Computed values

Formula; Case; Method; Remark; Result
hydroxylated β-Ga2O3(010), with 5.8 terminal OH and 5.8 bridging OH per nm²; "reaction O-H* + O-GaEt2* → (O)2GaEt* + C2H6 (later ligand exchange; following O-H* + GaEt3 → O-GaEt2* + C2H6; the grafted Ga is bonded to one O and one OH of the surface), 1.37 nm² cell"; transition-state theory on RPBE//r²SCAN+rVV10; r2SCAN+rVV10 missed its lab check on barriers; "log10 of the rate constant of crossing the barrier in s⁻¹ (100 °C) 6.8; log10 of the rate constant of crossing the barrier in s⁻¹ (200 °C) 8.1; log10 of the rate constant of crossing the barrier in s⁻¹ (300 °C) 9.0; log10 of the rate constant of crossing the barrier in s⁻¹ (400 °C) 9.6"
low-cristobalite SiO2(101) with 4.9 single silanol groups per square nanometre; reaction O-H* + SiCl4 → O-SiCl3* + HCl (first ligand exchange), 1.63 nm² cell; transition-state theory on ωB97M-V//r²SCAN+rVV10; r2SCAN+rVV10 missed its lab check on barriers; "log10 of the rate constant of crossing the barrier in s⁻¹ (from the adsorbed state, 300 °C) 3.5; log10 of the rate constant of crossing the barrier in s⁻¹ (from the adsorbed state, 400 °C) 4.6"
hydroxylated monoclinic ZrO2(-111), with 4.5 bridging OH per nm²; reaction O-H* + InMe3 → O-InMe2* + CH4 (first ligand exchange), 1.33 nm² cell; transition-state theory on HSE06-D3(BJ)//r²SCAN+rVV10; r2SCAN+rVV10 missed its lab check on barriers; "log10 of the rate constant of crossing the barrier in s⁻¹ (from the adsorbed state, 100 °C) 3.1; log10 of the rate constant of crossing the barrier in s⁻¹ (from the adsorbed state, 200 °C) 5.3; log10 of the rate constant of crossing the barrier in s⁻¹ (from the adsorbed state, 300 °C) 6.7; log10 of the rate constant of crossing the barrier in s⁻¹ (from the adsorbed state, 400 °C) 7.7"
amorphous InGaZnO4 with 6.9 OH per nm²; "reaction O-H* + O-ZnEt* → (O)2Zn* + C2H6 (later ligand exchange; following O-H* + ZnEt2 → O-ZnEt* + C2H6; the grafted Zn is bonded to two O of the surface), 1.16 nm² cell"; transition-state theory on HSE06-D3(BJ)//r²SCAN+rVV10; "r2SCAN+rVV10 missed its lab check on barriers; a higher saddle may lie on the way; may be largely strain; one patch of a glass that a learned potential made"; "log10 of the rate constant of crossing the barrier in s⁻¹ (100 °C) -9.9; log10 of the rate constant of crossing the barrier in s⁻¹ (200 °C) -5.1; log10 of the rate constant of crossing the barrier in s⁻¹ (300 °C) -2.0; log10 of the rate constant of crossing the barrier in s⁻¹ (400 °C) 0.2"
amorphous HfO2 film surface carrying 6.7 fluorine atoms per nm²; ligand transfer F* + AlCl2(CH3) → Cl* + AlFCl(CH3), which hands Cl to a top Hf atom (originally bonded to 5 F and 1 O), 1.19 nm² cell; transition-state theory on RPBE//r²SCAN+rVV10; "r2SCAN+rVV10 missed its lab check on barriers; a higher saddle may lie on the way; one patch of a glass that a learned potential made; the products lie above the transition state; the surface is metastable, as it has a lower form; this method's largest rise lies between other states"; "log10 of the rate constant of crossing the barrier in s⁻¹ (from the adsorbed state, 150 °C) 8.1; log10 of the rate constant of crossing the barrier in s⁻¹ (from the adsorbed state, 250 °C) 8.9; log10 of the rate constant of crossing the barrier in s⁻¹ (from the adsorbed state, 350 °C) 9.5"
adsorbate-free InAs(110); reaction Sn (adatom) + In (top layer) → Sn (top layer) + In (adatom) (an adatom's exchange into the top layer), 1.57 nm² cell; transition-state theory on rev-vdW-DF2//r²SCAN+rVV10; not checked against measurements; "log10 of the rate constant of crossing the barrier in s⁻¹ (400 °C) 5.8; log10 of the rate constant of crossing the barrier in s⁻¹ (550 °C) 7.0; log10 of the rate constant of crossing the barrier in s⁻¹ (700 °C) 7.8"
clean GaN(10-10), with one Sc atom in the nearest like top site that isn't bonded to the site; "reaction NH3(g) → NH2* + H* (dissociative adsorption; NH2 goes to the Ga atom and H to the N atom) at two bonded surface atoms (bare Ga and bare N), 1.32 nm² cell"; transition-state theory on RPBE//r²SCAN+rVV10; "r2SCAN+rVV10 missed its lab check on barriers; the adsorbed state is at another site"; "log10 of the rate constant of crossing the barrier in s⁻¹ (from the adsorbed state, 700 °C) 9.3; log10 of the rate constant of crossing the barrier in s⁻¹ (from the adsorbed state, 900 °C) 10.0; log10 of the rate constant of crossing the barrier in s⁻¹ (from the adsorbed state, 1100 °C) 10.5"
clean Si(001)-(2×1); reaction SiHCl3(g) → SiCl3* + H* (dissociative adsorption) at the two atoms of one dimer (bare Si and bare Si), 2.36 nm² cell; transition-state theory on rev-vdW-DF2//r²SCAN+rVV10; r2SCAN+rVV10 missed its lab check on barriers; "log10 of the rate constant of crossing the barrier in s⁻¹ (from the adsorbed state, 800 °C) 10.5; log10 of the rate constant of crossing the barrier in s⁻¹ (from the adsorbed state, 1000 °C) 10.7"
Si0.5Ge0.5(100)-(2×1), with one H on each dimer atom; etch step (*Ge)2(*GeH)Si(OH) + H2O(g) + H2O(g) → (*Ge)2Si(OH)2 + *GeH2 + H2O(g) (H2O breaking the Si-Ge dimer bond, with a second H2O as the proton's relay), at the Si that starts bonded to O at 1.66, Ge at 2.39, Ge at 2.39 and Ge at 2.46 Å, whose 2.46 Å bond breaks, 1.22 nm² cell; transition-state theory on HSE06-D3(BJ)//r²SCAN+rVV10; "r2SCAN+rVV10 missed its lab check on barriers; one random arrangement of the alloy"; "log10 of the rate constant of crossing the barrier in s⁻¹ (from the adsorbed state, 25 °C) -5.3; log10 of the rate constant of crossing the barrier in s⁻¹ (from the adsorbed state, 250 °C) 1.7; log10 of the rate constant of crossing the barrier in s⁻¹ (from the adsorbed state, 600 °C) 5.4"
β-Si3N4(0001) with 6.0 NH2 and 6.0 NH per nm²; reaction N-H* + AlEt3 → N-AlEt2* + C2H6 (first ligand exchange), 1.50 nm² cell; transition-state theory on r²SCAN+rVV10; this method missed its lab check on barriers; "log10 of the rate constant of crossing the barrier in s⁻¹ (from the adsorbed state, 100 °C) -1.5; log10 of the rate constant of crossing the barrier in s⁻¹ (from the adsorbed state, 200 °C) 1.5; log10 of the rate constant of crossing the barrier in s⁻¹ (from the adsorbed state, 300 °C) 3.4; log10 of the rate constant of crossing the barrier in s⁻¹ (from the adsorbed state, 400 °C) 4.8"
Re(0001) with 8.6 F per nm² on its terrace; etch step *ReF5 + *F → ReF6(g) (the Re is an adatom, and takes F from the terrace), 1.05 nm² cell; transition-state theory on rev-vdW-DF2//r²SCAN+rVV10; "not checked against measurements; the products lie above the transition state"; "log10 of the rate constant of crossing the barrier in s⁻¹ (25 °C) -9.0; log10 of the rate constant of crossing the barrier in s⁻¹ (250 °C) 0.2; log10 of the rate constant of crossing the barrier in s⁻¹ (600 °C) 5.1"
(110) surface of NiAl with 1.1 terrace F per nm²; etch step *AlF2 + *F → AlF3(g) (the Al is an adatom, and takes F from the terrace), 0.92 nm² cell; transition-state theory on r²SCAN+rVV10; "not checked against measurements; another form of the site takes a further ligand with no barrier; the products lie above the transition state"; "log10 of the rate constant of crossing the barrier in s⁻¹ (25 °C) 11.3; log10 of the rate constant of crossing the barrier in s⁻¹ (250 °C) 11.7; log10 of the rate constant of crossing the barrier in s⁻¹ (600 °C) 11.9"
bare W(110); reaction H2O → OH* + H* (dissociative adsorption), 1.13 nm² cell; transition-state theory on r²SCAN+rVV10; this method missed its lab check on barriers; "log10 of the rate constant of crossing the barrier in s⁻¹ (from the adsorbed state, 100 °C) 8.6; log10 of the rate constant of crossing the barrier in s⁻¹ (from the adsorbed state, 200 °C) 9.3; log10 of the rate constant of crossing the barrier in s⁻¹ (from the adsorbed state, 300 °C) 9.8; log10 of the rate constant of crossing the barrier in s⁻¹ (from the adsorbed state, 400 °C) 10.2"
otherwise clean Ge(001)-2×1, with one C atom as the first atom's partner in its dimer; reaction H* + H* → H2(g) (recombinative desorption) at neighbouring atoms of two dimers in one row (Ge-H and Ge-H), 2.56 nm² cell; transition-state theory on RPBE//r²SCAN+rVV10; "r2SCAN+rVV10 missed its lab check on barriers; a spin crossing wasn't calculated"; "log10 of the rate constant of crossing the barrier in s⁻¹ (300 °C) 1.5; log10 of the rate constant of crossing the barrier in s⁻¹ (400 °C) 3.3; log10 of the rate constant of crossing the barrier in s⁻¹ (500 °C) 4.6"
bare anatase TiO2(101) surface; "etch step *OH + *OH → *O + H2O(g) (H2O forming from OH and a neighbouring OH; once the site has reacted with 2 HF), 1.16 nm² cell"; transition-state theory on RPBE//r²SCAN+rVV10; "not checked against measurements; the initial surface may have a lower form; the products lie above the transition state"; "log10 of the rate constant of crossing the barrier in s⁻¹ (25 °C) 1.7; log10 of the rate constant of crossing the barrier in s⁻¹ (250 °C) 6.1; log10 of the rate constant of crossing the barrier in s⁻¹ (600 °C) 8.4"
H-covered Si0.25Ge0.75(001)-2×1, strained to the lattice of Si (−3.0%); reaction H* + H* → H2(g) (recombinative desorption) at the two atoms of one dimer (Si-H and Si-H), 2.36 nm² cell; transition-state theory on HSE06-D3(BJ)//r²SCAN+rVV10 with a ωB97M-V cluster correction; "r2SCAN+rVV10 missed its lab check on barriers; one random arrangement of the alloy"; "log10 of the rate constant of crossing the barrier in s⁻¹ (300 °C) -11.2; log10 of the rate constant of crossing the barrier in s⁻¹ (400 °C) -7.5; log10 of the rate constant of crossing the barrier in s⁻¹ (500 °C) -4.8"
hydroxylated wz-ZnO(0001) with 5.6 bridging OH per nm²; reaction O-H* + ZnEt2 → O-ZnEt* + C2H6 (first ligand exchange), 1.08 nm² cell; transition-state theory on r²SCAN+rVV10; "this method missed its lab check on barriers; a barrierless path may exist; a higher saddle may lie on the way; the polar slab has an unscreened field"; "log10 of the rate constant of crossing the barrier in s⁻¹ (from an intermediate, 100 °C) -2.0; log10 of the rate constant of crossing the barrier in s⁻¹ (from an intermediate, 200 °C) 1.0; log10 of the rate constant of crossing the barrier in s⁻¹ (from an intermediate, 300 °C) 3.0; log10 of the rate constant of crossing the barrier in s⁻¹ (from an intermediate, 400 °C) 4.4"
clean (111) surface of Ir; "reaction NMe2* → MeN=CH2* + H* (ligand's decomposition on a metal; following HNMe2 → NMe2* + H), 1.02 nm² cell"; transition-state theory on RPBE//r²SCAN+rVV10; -; "log10 of the rate constant of crossing the barrier in s⁻¹ (100 °C) 7.4; log10 of the rate constant of crossing the barrier in s⁻¹ (200 °C) 8.5; log10 of the rate constant of crossing the barrier in s⁻¹ (300 °C) 9.2; log10 of the rate constant of crossing the barrier in s⁻¹ (400 °C) 9.8"
H-covered Ge(110); reaction GeH2(g) + H* → GeH3* (insertion in a surface bond) at a surface Ge atom, 1.36 nm² cell; transition-state theory on ωB97M-V//r²SCAN+rVV10; not checked against measurements; "log10 of the rate constant of crossing the barrier in s⁻¹ (from the adsorbed state, 300 °C) 11.5; log10 of the rate constant of crossing the barrier in s⁻¹ (from the adsorbed state, 400 °C) 11.8; log10 of the rate constant of crossing the barrier in s⁻¹ (from the adsorbed state, 500 °C) 12.0"
Si(001)-2×1 with H background coverage around the reaction site and one C surface atom at the nearest like site not bonded to that site; reaction Ge2H6(g) → GeH3* + GeH3* (dissociative adsorption) at the two atoms of one dimer (bare Si and bare Si), 2.36 nm² cell; transition-state theory on r²SCAN+rVV10; "this method missed its lab check on barriers; a lower path may exist"; "log10 of the rate constant of crossing the barrier in s⁻¹ (from the adsorbed state, 800 °C) 10.6; log10 of the rate constant of crossing the barrier in s⁻¹ (from the adsorbed state, 1000 °C) 10.9"
Pt(111) + 8.4 F nm⁻² (terrace); etch step *PtF5 + *F → PtF6(g) (the Pt is an adatom, and takes F from the terrace), 1.07 nm² cell; transition-state theory on rev-vdW-DF2//r²SCAN+rVV10; "not checked against measurements; its electronic state is in doubt; the products lie above the transition state"; "log10 of the rate constant of crossing the barrier in s⁻¹ (from the start of the path, 25 °C) -4.2; log10 of the rate constant of crossing the barrier in s⁻¹ (from the start of the path, 250 °C) 2.9; log10 of the rate constant of crossing the barrier in s⁻¹ (from the start of the path, 600 °C) 6.6"
GaAs(110), with one OH on each top Ga and one H on each top As; etch step *Ga + *AsH + HF(g) + HF(g) → *Ga-F + *AsH-H + HF(g) (HF splitting its H-F bond over Ga and AsH, with a second HF as the proton's relay), 1.35 nm² cell; transition-state theory on r²SCAN+rVV10; "not checked against measurements; the products lie above the transition state; the surface is metastable, as it has a lower form"; "log10 of the rate constant of crossing the barrier in s⁻¹ (from the adsorbed state, 25 °C) -27.5; log10 of the rate constant of crossing the barrier in s⁻¹ (from the adsorbed state, 250 °C) -10.0; log10 of the rate constant of crossing the barrier in s⁻¹ (from the adsorbed state, 600 °C) -0.7"
H-covered Si0.75Ge0.25(001)-2×1, coherently strained to Si (−1.0% in-plane strain); reaction SiCl2(g) + H* → SiHCl2* (insertion in a surface bond) at a surface Si atom, 2.36 nm² cell; transition-state theory on HSE06-D3(BJ)//r²SCAN+rVV10; "not checked against measurements; one random arrangement of the alloy"; "log10 of the rate constant of crossing the barrier in s⁻¹ (from the adsorbed state, 800 °C) 8.7; log10 of the rate constant of crossing the barrier in s⁻¹ (from the adsorbed state, 1000 °C) 9.3"
Mo(110) + 8.0 O nm⁻² (terrace); etch step *MoO2 + *O → MoO3(g) (the Mo is an adatom, and takes O from the terrace), 1.12 nm² cell; transition-state theory on rev-vdW-DF2//r²SCAN+rVV10; "not checked against measurements; a higher saddle may lie on the way; the products lie above the transition state; the saddle may be that of another motion"; "log10 of the rate constant of crossing the barrier in s⁻¹ (25 °C) 2.6; log10 of the rate constant of crossing the barrier in s⁻¹ (250 °C) 6.9; log10 of the rate constant of crossing the barrier in s⁻¹ (600 °C) 9.3"